With r2SCAN, we obtain for X2-Sc2SiO5 [C2/c] (remark: without LO-TO splitting) a top zone-centre optical mode of 1015 1/cm.
With HSE06, we obtain for zircon ThGeO₄ (remark: without LO-TO splitting) a top zone-centre optical mode of 838 1/cm.
Calculations on BaUO₄ [Pbcm] with r2SCAN (remark: without LO-TO splitting) yield a top zone-centre optical mode of 755 1/cm.
Calculations on Gd2Si2O7 [P-1] with r2SCAN (remark: without LO-TO splitting) yield a top zone-centre optical mode of 1026 1/cm.